Crystal  Space group  System  Theory  Remark  Result
VNi5  P4/mmm, No. 123  -  TM  -  volume 11 Å³ per atom
OsHBr6  C2/m  at 2 GPa  rVV10  -  largest spin moment on one atom 1.363 μB
Nb2SnSe6  P-3m1, No. 164  -  rVV10  -  density of states within about 0.2 eV of the Fermi level 0.546 states/eV per atom; shear modulus (Hill average) 23.21 GPa; Young's modulus (Hill average) 58.39 GPa; elastic constant C11 113.1 GPa; elastic constant C12 28.45 GPa; elastic constant C13 16.32 GPa
Ag2Pd2SnSb  P4mm, No. 99  -  PBEsol+DMFT  -  largest lasting moment of a d shell in the paramagnet 0.013 μB; largest instantaneous moment of a d shell 0.676 μB; mass enhancement of the quasiparticles 1.005
CuCdI3  C2/m, No. 12  -  HSE06+D3(BJ)  without LO-TO splitting  highest zone-center phonon 187 cm⁻¹
PbTi2O5  Pmmn, No. 59  lattice parameters set to CaTi2O5 values  evGW@r2SCAN  -  calculated smallest direct gap 5.019 eV
chalcopyrite zinc tin arsenide  -  ε_biax = +1% in the (001) plane, all other strains zero  optPBE-vdW  -  energy relative to the unstrained cell 1.712 meV/atom; mean in-plane stress, positive in tension 1.087 GPa
Co4Al3Ge  P4/mmm, No. 123  -  HSE  doubtful  formation energy -0.4 eV per atom